DFT results

Hf3Au2Al (Fd-3m), r2SCAN structure by r2SCAN + spin-orbit coupling + Boltzmann transport with a constant mean free path (remark: not checked against measurements) → relative resistivity change in a transverse magnetic field (orbital effect, averaged over three axes, B times mean free path of 100 T nm) 5.7 %, relative resistivity change in a transverse magnetic field (orbital effect, averaged over three axes, B times mean free path of 1000 T nm) 130 %, ordinary (orbital) longitudinal magnetoresistance averaged over three axes at a field–mean-free-path product of 100 T nm 2.5 %, ordinary (orbital) longitudinal magnetoresistance averaged over three axes at a field–mean-free-path product of 1000 T nm 25 %
one Mo atom on free-standing monolayer 1H-MoS2 with one S vacancy in the top face, under 6% biaxial tensile strain, adsorbed state for incidence from below by r2SCAN+rVV10 → QTAIM charge of Mo 0.69 e, μ_Mo (Hirshfeld) 0.14 Bohr magnetons, spin moment of the whole cell (N↑ − N↓) 0 Bohr magnetons, distance of closest approach between Mo and S atoms 2.37 Å, nearest-neighbour Mo-Mo distance 2.46 Å
Pca2_1 HfO2:(La,Ti) with 12.5% La and 6.25% Ti on the cation sublattice and 3.12% charge-compensating V_O on the O sublattice, fully relaxed Hf26La4Ti2O62 supercell, one special quasi-random structure by GGA-PBEsol (remark: not checked against measurements; the polar phase is strongly distorted) → unit-cell edge length a 5.267 Å, cell length b 5.113 Å, cell length c 5.103 Å
amorphous multicomponent oxide with In, Ga and Zn cations in a mole ratio of 2:1:2, In atom (neighbours O at 2.07, 2.19, 2.26 and 2.61 Å; nearest metal Zn at 2.89 Å; 2.74 Å from the defect) with the most spin in its sphere at an O vacancy holding one H (charge 0; as H on metal; the missing O was bonded to 1 In, 1 Ga and 1 Zn; nearest metals Ga at 1.8 Å, Zn at 1.9 Å, In at 2.7 Å, Zn at 3.0 Å and Zn at 3.3 Å) by HSE06 on r2SCAN geometries (remark: not checked against measurements; a learned potential made the glass; it may ionize in a larger cell; this method's Ga and In couplings were 30 to 70% too small in two measured radicals; the isotropic part lacks core polarization; this form is never the stable one in HSE06) → isotropic hyperfine parameter a for In-115 6997 MHz, ¹¹⁵In hyperfine interaction along the principal axis of weakest coupling 6912 MHz, principal ¹¹⁵In hyperfine coupling constant of intermediate magnitude 6917 MHz, principal hyperfine parameter Aii of ¹¹⁵In (largest in magnitude) 7162 MHz
Ru in place of one Si atom in the top plane of the Ni/Si-terminated NiSi(111) surface, axes b < a < c, Ru relaxes off the site by BEEF-vdW on rescaled rev-vdW-DF2 geometries (remark: the same calculation in rev-vdW-DF2 missed its lab check on pure metals; a whole plane shifted sideways, so it may depend on the slab's size; metastable, as a structure with a displaced host atom lies lower) → substitutional energy of Ru at the Si site (μ_Ru and μ_Si from the pure solids) 1.36 eV, E_seg (vs. equivalent site 4.9 Å deep, negative when this site is preferred) -0.80 eV
clean Ru(0001), N atom (bonded to 2 C, and to Ru of the surface) of intact adsorbed imidazole, areal coverage of 0.99 per square nanometer by RPBE ΔSCF on r2SCAN+rVV10 geometries (remark: not checked against measurements) → core-level N 1s binding-energy shift (relative to N bonded to 2 C in gaseous imidazole, after adding the adsorbate-free surface's work function) -1.26 eV
amorphous HfO2 with 6.7 OH per nm², trichloro(cyclopentadienyl)hafnium adsorbed on a full inhibitor layer of (dimethylamino)trimethylsilane (bound by SiMe3(NMe2) + H* → SiC3H9* + C2H7N; 2.5 per nm²), less one molecule per cell,, 1.19 nm² cell by rev-vdW-DF2//r2SCAN+rVV10 (remark: not checked against measurements; includes a rearrangement of the surface; one patch of a glass that a learned potential made) → molecular adsorption energy (negative if bound) -0.96 eV
product complex of the gas-phase protolysis RhCp(CO)2 + HI → RhI(CO)2 + CpH, singlet state by PBE0-D3(BJ)//ωB97X-D3(BJ) (remark: not checked against measurements) → relative enthalpy at 298 K (vs. separated reactants) -50.5 kJ/mol
bare NiAl(110) surface, N atom (bonded to 2 C and Sn) of intact adsorbed Sn(NMe2)4, areal coverage of 1.08 per square nanometer by r2SCAN+rVV10 (remark: partly dissociated, with a bond stretched by over 18%) → bond length d(N-C) 1.44 Å, bond length d(N-Sn) 2.06 Å, height z (z = 0 at the top heavy atom of the adsorbate-free surface) 4.4 Å
CH3N(CH3)CH2CHCH2 adsorbed on Al-terminated θ-CuAl2(001) by r2SCAN+rVV10//rev-vdW-DF2 (remark: the same calculation in rev-vdW-DF2 missed its lab check) → adsorbate binding energy (negative = attractive) -2.05 eV, ΔE_form with CH4, NH3 and H2 gases as the energy reference 3.96 eV
gas-phase ion-pair formation e⁻ + HfCl(OEt) → Hf(OEt)⁺ + Cl⁻ + e⁻ by B2GP-PLYP-D3(BJ)//ωB97X-D3(BJ) (remark: not checked against measurements; the spin-orbit correction may lower a closed shell slightly too much) → thermochemical onset at 0 K 7.72 eV
diamond cubic Si, gold–oxygen complex (Au_Si–O_i), charge 0, spin 1/2, about Cs symmetry, nucleus: Si with 4 Si at 2.36 Å, 3.83 Å from the atom with the most spin, mean of 2 alike by PBEsol on HSE06 geometries (remark: the isotropic part lacks core polarization) → Fermi-contact hyperfine coupling a for silicon-29 -21.5 MHz, axial component b of the ²⁹Si hyperfine tensor (A∥ = a + 2b) -4.20 MHz
cubic Y2O3 (Ia-3), Zn on Y's site, in its lowest form at each charge by DD-r2SCAN (remark: not checked against measurements) → P_min (q = -1, EF at VBM), lowest principal value of the elastic dipole tensor Pij (P > 0 for expansion) -7.0 eV, intermediate principal value of the elastic dipole tensor (positive = expansive) for charge state -1, Fermi level at the VBM -7.0 eV, maximum eigenvalue of the elastic dipole tensor Pij for q = -1 and EF = E_VBM (positive = expansive) -2.8 eV
reaction AlCl2(SH)(g) + e⁻ → AlCl2⁺(g) + SH⁻(g) + e⁻ by B2GP-PLYP-D3(BJ)//ωB97X-D3(BJ) (remark: not checked against measurements) → thermochemical onset at 0 K 9.56 eV
ordered Hf0.5Zr0.5O2 (Pc), nitrogen–vacancy complex (N_O–V_O), polar orthorhombic phase, Hf and Zr in alternate (001) planes, charge -1, on the O site with 2 Hf at 2.12 to 2.24 Å and 2 Zr at 2.15 to 2.26 Å and the O site with 2 Hf at 2.13 to 2.25 Å and 2 Zr at 2.13 to 2.26 Å, atom: O with 2 Zr at 2.10 to 2.15 Å and 1 Hf at 2.12 Å, 4.3 Å from the defect by HSE06 ΔSCF on r2SCAN geometries (remark: such values missed their lab check) → O 1s binding energy shift with respect to the corresponding site in the pristine bulk -0.31 eV, O 1s core-level binding energy shift relative to the average over O sites in the perfect crystal -0.55 eV
Ga0.75Sc0.25N in the flat-layer P6_3/mmc-type hexagonal structure (planarity imposed), 8.33% of cation sites occupied by In, fully relaxed Ga32Sc12In4N48 supercell, one special quasi-random structure by r2SCAN+rVV10 → volume per cation 23.71 Å³, c/a ratio 1.336
F⁻-induced Si–N bond scission in SiF3-NHSiH3 (a cluster representing silicon nitride) in water, 1 further explicit water, etchant at 1 mol/L, associative path by B3LYP-D4/C-PCM (remark: this method missed its lab check; another path, with a much lower barrier, may be taken instead; with so few waters the separated reactants lie too high, so the etchant seems too reactive; ωB97M-V's Si-N barriers are far below those from measured etch rates) → Gibbs free energy at 25 °C of the upper point relative to the lower point (points taken from the ωB97M-V barrier) 76.1 kJ/mol
SiBrCH3(ads) on Si-terminated TiSi2(111), C54 phase by r2SCAN+rVV10//rev-vdW-DF2 (remark: the same calculation in rev-vdW-DF2 missed its lab check) → formation energy with CH4(g), SiH4(g), HBr(g) and H2(g) as reference species -1.17 eV
ZnInGaO4 (R3m), iron on the indium site (Fe_In), ordered structure, charge state +2, 3 unpaired electrons, free-carrier scattering neglected, defect concentration 1 × 10²⁰ cm⁻³ by r2SCAN + T-matrix and Boltzmann transport (remark: this method missed its lab check on dopants that give free carriers; the defect's scattering is probably a little low; leaves out scattering by the defect's spin or reorientation; the change in the bonds probably reaches beyond the atoms calculated; the real, disordered material conducts heat much less well) → ⟨τph-def⁻¹⟩ at 0.5 THz 0.050 ns⁻¹, ⟨τph-def⁻¹⟩ at 1 THz 0.66 ns⁻¹, ⟨τph-def⁻¹⟩ at 1.5 THz 3.2 ns⁻¹, ⟨τph-def⁻¹⟩ at 2 THz 13 ns⁻¹, ⟨τph-def⁻¹⟩ at 3 THz 62 ns⁻¹, ⟨τph-def⁻¹⟩ at 4 THz 99 ns⁻¹
native copper oxide modeled as Cu2O(100) with 5.6 bridging OH nm⁻², reaction O-H* + Hf(NMe2)4 → O-Hf(NMe2)3* + HNMe2 (Hf(NMe2)4 = tetrakis(dimethylamido)hafnium) at a full inhibitor layer of ethanol (bound by EtOH + OH* → C2H5O* + H2O; 5.6 per nm²), less one molecule per cell,, at a gas pressure of 10 Pa, in a 1.43 nm² simulation cell by transition-state theory on optB88-vdW//r2SCAN+rVV10 (remark: not checked against measurements; with estimated vibrations) → log10 of the net turnover frequency in s⁻¹ at 150 °C, neglecting competing reactions -10.6, log10 of the net turnover frequency in s⁻¹ at 250 °C, neglecting competing reactions -9.8, log10 of the net turnover frequency in s⁻¹ at 350 °C, neglecting competing reactions -9.2
β-Ga2O3:Zr (C2/m, [Zr] = 6.3×10²⁰ cm⁻³, on 1.67% of Ga sites), periodic supercell, dopant charge state q = 0, site next to 6 O, undoped r2SCAN cell parameters, SOC not included by LAK on r2SCAN geometries (remark: not checked against measurements) → EF relative to the CB edge (undoped host, equal number of excess electrons, jellium countercharge) 0.820 eV
unimolecular decomposition of WOF4(g) to WF4(g) and O(g) by CCSD(T)//ωB97X-D3(BJ) (remark: not checked against measurements) → bond dissociation energy at 0 K 7.13 eV
gas-phase dissociative electron attachment e⁻ + MoCl4(NEt2) → MoCl4 + NEt2⁻ by ωB97M-V//ωB97X-D3(BJ) (remark: not checked against measurements) → thermochemical onset at 0 K 1.09 eV
AlSb (F-43m), perfect 0° (screw) dislocation, 1/2⟨110⟩ dislocation, line along ⟨110⟩, most stable core structure found, dipole array with a core–core distance of 21 Å by dielectric-dependent r2SCAN hybrid on r2SCAN geometries (remark: not checked against measurements; a split core, whose energy depends on the cell; the lowest core is split in two, so its energy depends on the cell) → total dislocation energy per unit length, core plus elastic 0.645 eV/Å